Computed values

1. C8H9NSe in P-1, +1.5% biaxial strain in the (001) plane, other dimensions held: rVV10 mean distance to the nearest neighbour 1.160 Å, shortest distance from N to its first shell of neighbours 1.040 Å, longest distance from N to its first shell of neighbours 1.040 Å
2. Sr2ZnO2Cl2 in C2/m, #12: PBEsol volume 19.9 Å³ per atom
3. C12H16Cl2CuN4O8 in P-1, #2: LDA (remark: doubtful: it includes the strain energy of another functional's geometry) formation energy -0.27 eV per atom
4. zircon-type ScVO4 in I41/amd, +3% biaxial strain in the (110) plane: MACE-MPA-0 (machine-learned potential) energy relative to the unstrained cell 13.29 meV/atom, mean in-plane stress, positive in tension 5.600 GPa
5. Zr5TaGe4 in P4/m, +1% biaxial strain in the (001) plane: rVV10 (remark: doubtful: the k-mesh, or the interpolation on it, may be too coarse) density of states within about 0.2 eV of the Fermi level 0.676 states/eV per atom
6. RbCr5S8 in C2/m, #12: r2SCAN net magnetic moment 1.07 μB per atom
7. CaPb2Hf3O9 in Cmmm, #65, at 1.5 GPa: evGW@r²SCAN calculated band gap 3.88 eV
8. HgHfN2 in P3m1, #156: vdW-DF-C09 formation energy -0.97 eV per atom
9. Zr2VAg in P4/mmm, #123: LDA volume 18.0 Å³ per atom
10. LaAlCl6 in C2, #5: HSE06+D3 density 2.687 g/cm³, mean distance to the nearest neighbour 2.388 Å, lattice constant a 6.724 Å, lattice constant b 11.69 Å, β of the conventional cell 111.6 °, mean distance from the La site to its 6 nearest neighbours 2.791 Å
11. double perovskite Ba2CdWO6: HSE06 volume 14.6 Å³ per atom
12. CrMnSb2O8 in Cmmm, #65: optPBE-vdW density of states within about 0.4 eV of the Fermi level 0.192 states/eV per atom, spin polarisation near the Fermi level 55.79 %, largest spin moment on one atom 3.510 μB
13. Rb2CdPbTe4 in I-42m, #121, on the lattice of Rb2CdGeTe4: r2SCAN bulk modulus 21 GPa
14. ordered Hf0.25Zr0.75N in C2/m, #12, -0.75% uniaxial strain along [100]: SevenNet-l3i5 (machine-learned potential) volume 12.1 Å³ per atom
15. PtV2S6 in C2/m, #12: HSE12 density of states within about 0.2 eV of the Fermi level 0.131 states/eV per atom
16. W2MnPtNi2 in P4mm: PBEsol (remark: not the ground state; without LO-TO splitting) highest zone-center phonon frequency 286 cm⁻¹